DFT results

formula & space group & theory & remark & formation enthalpy [eV/atom] & measured \\
\hline
BaO6BrCl & Cc & PBEsol & - & -0.88 & - \\
rhombohedral AlAgSSe & R3m, no. 160 & revPBE+D3(BJ) & - & -0.52 & - \\
tetragonal BiAg$_{2}$SrP & I4mm, no. 107 & PBEsol & - & -0.36 & - \\
wurtzite MgSe & P63mc & PBEsol & - & -1.22 & MgSe (rocksalt, Fm-3m): formation enthalpy = -272.3 kJ/mol (298 K) \\
Sn2S2SeTe & P3m1 & PBE+D3(BJ) & - & -0.34 & - \\
monoclinic ordered WGe$_{0.5}$Si$_{0.5}$O$_{4}$ & C2/m, no. 12 & PBE & - & -1.92 & - \\
trigonal ordered In$_{0.25}$Ga$_{0.75}$N & P3m1, no. 156 & SCAN & doubtful: it includes the strain energy of another functional's geometry & -0.39 & - \\
L12 Pt3Ag & Pm-3m & PBEsol & - & 0.03 & - \\
tetragonal RhCoRu & I4mm, no. 107 & PBEsol & - & 0.10 & - \\
rhombohedral InSc$_{2}$YN$_{4}$ & R-3m, no. 166 & TPSS & - & -1.37 & - \\
orthorhombic NiMn$_{4}$P & Pccm, no. 49 & PBE & - & -0.04 & - \\
Pt3NiGeSi3 & Pm & PBEsol & - & -0.65 & - \\
tetragonal AlPb$_{2}$SbO$_{6}$ & P4/mmm, no. 123 & MACE-MPA-0 (machine-learned potential) & - & -1.77 & - \\
IrCuAl4 & P4/mmm & MS2 & doubtful: it includes the strain energy of another functional's geometry & -0.32 & - \\
rhombohedral InSb$_{3}$Se$_{3}$Te$_{3}$ & R3m, no. 160 & PET-OMat-S (machine-learned potential) & doubtful: it includes the strain energy of another functional's geometry & -0.21 & - \\
rhombohedral ordered AlP$_{0.5}$As$_{0.5}$ & R3m, no. 160 & PBEsol & - & -0.50 & - \\